Simulation summary

Compound & Space group & Functional & Result \\
\hline
K4Sm3NpS8 & R-3m & r2SCAN+rVV10 & electron mass (in the ab plane) 0.49 m_e; electron mass (along c) 0.77 m_e \\
Ag2Mn2Fe(PO4)3 & C2 & r2SCAN+U & electron mass (along c) 16 m_e; electron mass (along b) 29 m_e \\
Ba2SbO2SI & P2_1/m & r2SCAN+rVV10 & electron mass (along b) 0.68 m_e; electron mass (along c) 0.89 m_e; electron mass (normal to the bc plane) 42 m_e \\
Ag2MgGeS4 & Pmn21 & r²SCAN & electron mass (along a) 0.24 m_e; electron mass (along c) 0.25 m_e; electron mass (along b) 0.28 m_e \\